## reaction Al(N(CH3)2)2(dmap)* → Al(N(CH3)2)2* + dmap* on Al-terminated Ni2Al3(10-11), dmap: 1-dimethylamino-2-propoxide
harmonic transition-state theory on r²SCAN+rVV10//rev-vdW-DF2 results
remark: the same calculation in rev-vdW-DF2 missed its lab check on barriers; the barrier may be too low, as DFT didn't follow the whole path
log10(k_f/s⁻¹) at 200 °C: 6.3
log10(k_f/s⁻¹) at 300 °C: 7.5
log10(k_f/s⁻¹) at 400 °C: 8.4
log10 of the backward rate constant in site⁻¹ s⁻¹ at 300 °C and unit coverages: 6.2
base-10 logarithm of the reactive sticking coefficient at 300 °C: 0.0

## bare W(110), band of the symmetric C-H stretch of CH3 bonded to C (one mode per cell) at the reacting site after the step EtSH → SEt* + H* (EtSH dissociates at a bond to H), 1.1 nm² cell
r²SCAN+rVV10 results
remark: the product may have lower forms
average length of the bonds undergoing the stretching vibration: 1.093 Å
interatomic force constant along the bond axis, from the Cartesian Hessian: 29.9 eV/Å²

## an extra Sn atom in amorphous SiBCN with 8% H, Fermi level at mid-gap
DD-PBE0 on r²SCAN geometries results
remark: not checked against measurements; the glass is a bond-switching model; no lower charge was tried; the guest binds to a flaw of the glass in some cells
q of the most stable charge state: 0.00 e

## GaN(10-10) (clean surface), surface Ga atom (bonded to 3 N, and to O of the adsorbate; 0.1 Å below the adsorbate-free surface's top heavy atom; one of 2 alike) beside reacted H2O2 (split into HO2 (on Ga) and H (on N)), at a coverage of 1.01/nm²
PBEsol ΔSCF on r²SCAN+rVV10 geometries results
remark: its lab check passed, but had no case like this; other products may be lower
gallium 2p3/2 core-electron binding energy shift (ΔCEBE) from the same level in the substrate: 0.36 eV

## reaction Cu(dmap)2* → Cu(CH3N(CH3)CH2CH(CH2)O)(dmap)* + H* on Al-terminated θ-CuAl2(001) precovered with 16.4 H per nm², 1.83 nm² cell, dmap: 1-dimethylamino-2-propoxide
harmonic transition-state theory on optB88-vdW//rev-vdW-DF2 results
remark: the same calculation in rev-vdW-DF2 missed its lab check on clean surfaces' barriers; the barrier may be far too high, as the path may not begin at the reactant's lowest pose; the surface itself rearranges; the layer rearranges into a higher form than its reference, and a lower one may exist; may include a further rebuilding of the surface; may be too fast, as any rise to the separated fragments isn't counted
log10(s_r) at 300 °C, with s_r the reactive sticking coefficient without blocking by the layer: -4.3

## Cl-terminated Si0.5Ge0.5(100)-(2×1) (one Cl per dimer atom), one impact of a neutral 25 eV Ne atom, perpendicular incidence, target point 0.1 Å from the highest Si, line 0.64 Å from Cl lying 1.9 Å above the top and 0.10 Å from Si lying at the top, substrate at 0 K, snapshot at the projectile's force maximum
PBEsol on r²SCAN geometries results
remark: not checked against measurements; one trajectory, not a mean
potential energy relative to the slab at rest and the projectile at infinity: 12.70 eV

## wurtzite aluminium nitride (P6_3mc), Va_N-Hf_Al complex, spin magnetic moments of 2 and 1 μB in charge states 0 and -1, respectively
HISS results
mass-weighted displacement ΔQ between charge states 0 and -1: 1.27 amu^½ Å
max. atomic displacement, 0/-1: 0.10 Å

## gallium zinc oxide (amorphous, 2 Ga per 1 Zn), O atom (bonded to 2 Ga and 1 Zn at 1.83 to 2.01 Å) (the higher in coupling of 2 such), pristine structure from quench run 8
LAK on r²SCAN geometries results
remark: such values missed their lab check; a learned potential made the glass
nuclear quadrupole coupling constant C_Q of ¹⁷O: 5.48 MHz

## monoclinic HfO2 (P21/c), In on Hf's site next to Lu on Hf's site, net spin 1 μB at charge -1 and 0 μB at charge -2, in a metastable form at charge -1
HISS results
remark: one charge is never the lowest (negative U); the pair isn't bound at some charges; such values missed their lab check
E_em^vert (e⁻ capture, initial q = -1): 3.88 eV

## amorphous In-Ga oxide (In:Ga = 1:1), Ga atom (bonded to 4 O; to 5 O without the defect; 2.53 Å from the defect) at an O vacancy with one H 2.1 Å away (charge -1; as H on metal; the missing O was bonded to 1 In and 2 Ga; the metals nearest to the vacant site are Ga at 1.4 Å, In at 1.7 Å, Ga at 2.5 Å, Ga at 3.4 Å and Ga at 3.4 Å)
HSE06 on r²SCAN geometries results
remark: such values missed their lab check; a learned potential made the glass; the structure isn't a minimum in HSE06; metals trap two of the electrons, and in HSE06 such forms are almost never as stable as charge +1
⁷¹Ga quadrupole coupling constant (C_Q): 29.5 MHz

## ZrF4 (amorphous), top Zr atom (originally bonded to 6 F) carrying 2 PMe3, surface area of 1.39 nm² per cell
r²SCAN+rVV10 results
remark: a state may be metastable; one site of one small amorphous model
Bader partial charge on the zirconium atom: 2.72 e
total Bader charge of the ligands: 0.44 e
distance the Zr atom is displaced outwards: 0.02 Å
minimum Zr-surface bond length: 2.11 Å
residual coordination number of the Zr atom to the surface: 5

## hexagonal lanthanum sesquioxide, Va_O-Sr_La complex, charge 0, spin 1/2, on the O site with 6 La at a mean 2.73 Å, about Cs symmetry, nucleus: O with 4 La at 2.30 to 2.45 Å, 2.3 Å from the atom with the most spin
HSE results
smallest-magnitude principal value of the ¹⁷O hyperfine tensor: -4.05 MHz
oxygen-17 hyperfine interaction tensor eigenvalue with the middle absolute value: -4.10 MHz
¹⁷O principal hyperfine coupling constant (largest in magnitude): -6.22 MHz
core correction A_1c to the ¹⁷O Fermi-contact hyperfine coupling: 0.44 MHz